With r2SCAN, we obtain for orthorhombic AgAu<sub>4</sub>Pt(010) surface (space group Cmc2<sub>1</sub>) (14.8 Å thick layer) an average nearest-neighbor distance of 2.828 Å, a distance between the top and bottom atomic planes of the slab of 13.55 Å and a shortest interatomic distance of 2.783 Å.

Calculations on rhombohedral Al<sub>2</sub>B<sub>3</sub>P<sub>4</sub>As(11-20) surface (space group R3m) (3.5 Å thick layer) with r2SCAN yield an average nearest-neighbor distance of 2.007 Å, a distance between the top and bottom atomic planes of the slab of 2.600 Å and a shortest interatomic distance of 1.844 Å.

Calculations on triclinic MnCa<sub>2</sub>N<sub>3</sub>(001) surface (space group P-1) (17.3 Å thick layer) with PBEsol yield an average nearest-neighbor distance of 1.937 Å, a distance between the top and bottom atomic planes of the slab of 16.28 Å and a shortest interatomic distance of 1.639 Å.

Calculations on rhombohedral Sn<sub>4</sub>Ti<sub>7</sub>(10-11) surface (space group R-3m) (14.3 Å thick layer) with r2SCAN yield an average nearest-neighbor distance of 2.762 Å, a distance between the top and bottom atomic planes of the slab of 12.91 Å and a shortest interatomic distance of 2.701 Å.